Computed values

crystal	system	theory	remark	result
oxidation reaction between H2O2(aq) and the germanium-silicon bond of Ge(OSiH3)3-SiH3 (cluster representation of SiGe with its native oxide on top)	3 further explicit waters, etchant at 1 mol/L, multistep oxidation	ωB97M-V/C-PCM//B3LYP-D4	this method missed its lab check; in ωB97M-V/SMD it lies below a neighboring minimum, so is no barrier from that side	G(TS1) − G(separated reactants) for Si–O bond formation with H transfer at 25 °C 72.5 kJ/mol
aqueous cleavage of the Ge-Si bond of GeH-Si at a corner of a ten-atom cage cut from silicon and capped with H, as on a (111) face, with Si elsewhere (a cluster model of SiGe) by OH⁻	3 further explicit waters, etchant at 1 mol/L, direct path with no adduct	ωB97M-V/SMD//B3LYP-D4	this method missed its lab check; no saddle was found, so a constrained structure stands in for it	free energy of activation for the first step (Ge–O bond formation with Ge–Si bond scission and H transfer) measured from the separated reactants at 25 °C 116.7 kJ/mol
the aqueous cleavage of the Si-N bond of SiF3-NHSiH3 (a cluster model of silicon nitride) by water (helped by ethylenediamine)	3 further explicit waters, etchant at 1 mol/L, associative path	ωB97M-V/C-PCM//B3LYP-D4	this method missed its lab check; no saddle was found, so a constrained structure stands in for it; in ωB97M-V/SMD it lies below a neighboring minimum, so is no barrier from that side	relative Gibbs energy of TS1 (Si-O formation, 25 °C, separated reactants taken as zero) 22.3 kJ/mol
wet-etch step in which aqueous F⁻ breaks the Ge-Sn bond of the GeSn cluster model GeF3-SnH3	3 further explicit waters, etchant at 1 mol/L, associative path	LC-ωPBE-D3(BJ)/SMD//B3LYP-D4	this method missed its lab check; no saddle was found, so a constrained structure stands in for it; in ωB97M-V/SMD it lies below a neighboring minimum, so is no barrier from that side	relative Gibbs energy of TS1 (Ge-F formation, 25 °C, separated reactants taken as zero) 36.8 kJ/mol
aqueous cleavage of the Si-O bond of Si(C3H7)(OH)2-OSiH3 (a cluster model of a low-k film or a silane's monolayer) by water	3 further explicit waters, in pure water, associative path	r²SCAN-D4/SMD//B3LYP-D4	this method missed its lab check; in ωB97M-V/SMD it lies below a neighboring minimum, so is no barrier from that side	Gibbs free energy of the first transition state (Si-O bond formation and 2 H transfers) relative to the separated reactants at 25 °C 86.9 kJ/mol
the aqueous oxidation of the Ge-H bond of GeF3-H by peracetic acid	3 further explicit waters, etchant at 1 mol/L, multistep oxidation	ωB97M-V/C-PCM//B3LYP-D4	this method missed its lab check; no saddle was found, so a constrained structure stands in for it; in ωB97M-V/SMD it lies below a neighboring minimum, so is no barrier from that side	G(TS1) − G(separated reactants) for Ge–O bond formation with H transfer at 25 °C 36.0 kJ/mol
Si-F cleavage reaction between the OH⁻ anion and halogen-etched silicon in aqueous media (cluster model: Si(SiH3)3-F)	3 further explicit waters, etchant at 1 mol/L, associative path	r²SCAN-D4/SMD//B3LYP-D4	this method missed its lab check; in ωB97M-V/SMD it lies below a neighboring minimum, so is no barrier from that side	G(TS1) − G(separated reactants) for Si–O bond formation with H transfer at 25 °C 17.5 kJ/mol
aqueous Ge–Ge bond scission in the Ge model cluster GeH2(GeH3)–GeH3 by NH3	3 further explicit waters, etchant at 1 mol/L, direct path with no adduct	r²SCAN-D4/SMD//B3LYP-D4	this method missed its lab check; no saddle was found, so a constrained structure stands in for it; in ωB97M-V/SMD it lies below a neighboring minimum, so is no barrier from that side	Gibbs free energy of the first transition state (Ge-N bond formation and Ge-Ge bond cleavage) relative to the separated reactants at 25 °C 138.7 kJ/mol
Ge–Ge bond cleavage by water in the Ge cluster model GeH(GeH3)2-GeH3 in the aqueous phase	3 further explicit waters, in pure water, direct path with no adduct	PBE0-D3(BJ)/SMD//B3LYP-D4	this method missed its lab check; no saddle was found, so a constrained structure stands in for it	free energy of the first transition state (Ge–O bond formation, Ge–Ge bond breaking and hydrogen transfer) with respect to the isolated reactants at 25 °C 179.8 kJ/mol
hydrolysis of the Si–F bond in SiH(SiH3)2–F (a cluster model of halogen-etched silicon) in aqueous solution	3 further explicit waters, in pure water, associative path	DLPNO-CCSD(T)/CBS//B3LYP-D4 plus ωB97M-V/SMD solvation	this method missed its lab check; in ωB97M-V/SMD it lies below a neighboring minimum, so is no barrier from that side	Gibbs free energy of the first transition state (Si-O bond formation and 2 H transfers) relative to the separated reactants at 25 °C 82.3 kJ/mol; Gibbs free energy ΔG at 25 °C of the second transition state, involving cleavage of the Si–F bond and 2 hydrogen transfers, referenced to infinitely separated reactants 86.7 kJ/mol
HF-assisted hydrolysis of the Si–Si bond in the silicon cluster model Si(OH)3-SiH3 in aqueous solution	3 further explicit waters, etchant at 1 mol/L, associative path	r²SCAN-D4/SMD//B3LYP-D4	this method missed its lab check; in ωB97M-V/SMD it lies below a neighboring minimum, so is no barrier from that side	relative Gibbs energy of TS1 (Si-O formation, 25 °C, separated reactants taken as zero) 71.0 kJ/mol
hydrolysis of the Ge–O bond in the GeO2 cluster model Ge(OH)3-OGeH3 by H2O in aqueous solution	3 further explicit waters, in pure water, associative path	r²SCAN-D4/SMD//B3LYP-D4	this method missed its lab check; in ωB97M-V/SMD it lies below a neighboring minimum, so is no barrier from that side	relative Gibbs energy of TS1 (Ge-O formation, 25 °C, separated reactants taken as zero) 29.6 kJ/mol; free energy of the second transition state (2 hydrogen transfers) with respect to the isolated reactants at 25 °C 44.2 kJ/mol; ΔG‡ for H transfer via TS3 measured from the separated reactants at 25 °C 43.1 kJ/mol